First-principles data

Task: estimate the r2SCAN+rVV10 shifted to the HSE06 gap result for defect chalcopyrite CdAl2Te4.
Answer: refractive index at long wavelengths 2.68, electronic permittivity 7.20, refractive index at 589 nm 2.95, birefringence at long wavelengths 0.008, birefringence at 589 nm 0.004 and onset of direct absorption at 1 per μm 2.62 eV

Task: estimate the r2SCAN+U shifted to the HSE06 gap result for cobalt metastannate (CoSnO3) [R3c].
Answer: refractive index at long wavelengths 2.04, electronic permittivity 4.15, refractive index at 589 nm 2.10, birefringence at long wavelengths 0.052, birefringence at 589 nm 0.063 and onset of direct absorption at 1 per μm 3.15 eV

Task: estimate the r2SCAN shifted to the HSE06 gap result for N2H9InP2O8 [Fdd2].
Answer: refractive index at long wavelengths 1.60, electronic permittivity 2.55, refractive index at 589 nm 1.61, birefringence at long wavelengths 0.009, birefringence at 589 nm 0.009 and Abbe number 74

Q: What does r2SCAN shifted to the HSE06 gap give for Ag3CuS2 [P1]?
A: The refractive index at long wavelengths is 2.70, the electronic permittivity is 7.27, the refractive index at 589 nm is 3.15, the birefringence at long wavelengths is 0.329, the birefringence at 589 nm is 0.688 and the onset of direct absorption at 1 per μm is 2.07 eV.

Q: What does r2SCAN shifted to the HSE06 gap give for HfNiGe [F-43m]?
A: The refractive index at long wavelengths is 4.15, the electronic permittivity is 17.2, the refractive index at 589 nm is 5.49, the onset of direct absorption at 1 per μm is 1.70 eV, the calculated onset above band gap is 0.99 eV and the onset of direct absorption at 10 per μm is 1.85 eV.

Task: estimate the r2SCAN shifted to the HSE06 gap result for AgTiMoO6 [P1].
Answer: refractive index at long wavelengths 2.81, electronic permittivity 7.91, birefringence at long wavelengths 0.776, birefringence at 589 nm 0.548, onset of direct absorption at 1 per μm 1.88 eV and calculated onset above band gap 0.11 eV

Task: estimate the r2SCAN+rVV10 shifted to the HSE06 gap result for Na2ZnSn2S6 [Fdd2].
Answer: refractive index at long wavelengths 2.19, electronic permittivity 4.80, refractive index at 589 nm 2.31, birefringence at long wavelengths 0.027, birefringence at 589 nm 0.039 and Abbe number 12

Q: What does r2SCAN shifted to the HSE06 gap give for calcium orthogermanate (Ca2GeO4) [P2_1/c]?
A: The refractive index at long wavelengths is 1.78, the electronic permittivity is 3.17, the refractive index at 589 nm is 1.80, the birefringence at long wavelengths is 0.024, the birefringence at 589 nm is 0.025 and the Abbe number is 50.